{"compound": "tetragonal Zr5RhZn4(110) surface", "space_group": "P4/mmm", "system": "9.4 Å film", "method": "DFT-LDA", "density of states within about 0.2 eV of the Fermi level [states/eV per atom]": 1.005}
{"compound": "cubic MgSe", "space_group": "I-43m", "method": "DFT (PBEsol)", "shear modulus (Hill average) [GPa]": 7.28, "Young's modulus (Hill average) [GPa]": 20.41, "elastic constant C11 [GPa]": 37.25, "elastic constant C12 [GPa]": 33.30, "elastic constant C44 [GPa]": 16.00, "Poisson's ratio (Hill average)": 0.402}
{"compound": "cubic AgTeF6(110) surface", "space_group": "Fm-3m", "system": "9.1 Å film", "method": "TM", "theoretical band gap [eV]": 0.00}
{"compound": "cubic CuMn5S8", "space_group": "F-43m", "method": "PBEsol+DMFT", "largest lasting moment of a d shell in the paramagnet [μB]": 3.755, "largest instantaneous moment of a d shell [μB]": 3.900}
{"compound": "orthorhombic ordered In0.25Ga0.75N", "space_group": "Pmm2", "system": "neutral Ga vacancy (site 1 of 2), 32-atom cell, from the pure elements", "method": "MACE-MPA-0 (machine-learned potential)", "formation energy [eV]": 6.11}
{"compound": "hexagonal La3Pt2In3", "space_group": "P-62m", "system": "neutral Pt-on-La antisite, 24-atom cell, from the pure elements", "method": "DFT (PBEsol)", "formation energy [eV]": 2.45}
{"compound": "MgCu2-type NpNi2", "method": "LDA+SOC", "density of states within about 0.4 eV of the Fermi level [states/eV per atom]": 1.993, "largest spin moment on one atom [μB]": 2.585, "largest orbital moment on one atom, in size [μB]": 2.240}
{"compound": "YHfSb", "space_group": "P4/nmm", "system": "neutral H interstitial, 24-atom cell", "method": "HSE06 hybrid DFT", "density of states within about 0.4 eV of the Fermi level [states/eV per atom]": 0.562}
{"compound": "La2Pt4CuSi3", "space_group": "C222", "method": "HISS", "density of states within about 0.4 eV of the Fermi level [states/eV per atom]": 0.358}
{"compound": "rhombohedral CoPt3(11-20) surface", "space_group": "R-3m", "system": "6.8 Å film", "method": "r2SCAN meta-GGA", "density of states within about 0.2 eV of the Fermi level [states/eV per atom]": 0.936, "spin polarisation near the Fermi level [%]": -20.04, "largest spin moment on one atom [μB]": 2.303}
{"compound": "tetragonal Ru2AuAl3(110) surface", "space_group": "P4/mmm", "system": "10.9 Å film", "method": "MS0", "work function [eV]": 4.82}
{"compound": "hexagonal YPd2Si", "space_group": "P6_3/mmc", "system": "neutral Pd interstitial, 32-atom cell, from the pure elements", "method": "DFT (PBEsol)", "formation energy [eV]": -0.33}